According to rev-vdW-DF2, the reaction AlH(N(CH3)2)* → AlH* + N(CH3)2* on Mo(110) (remark: the barrier may be far too high, as the path may not begin at the reactant's lowest pose) has an Al-N bond length in the transition state (breaking bond) of 2.17 angstrom, a magnitude of the TS imaginary frequency with the slab atoms held fixed of 113 cm^-1, a net adsorbate charge at the transition state from Bader analysis of -0.08 e and a zero-point energy correction to the forward activation energy of -0.02 eV.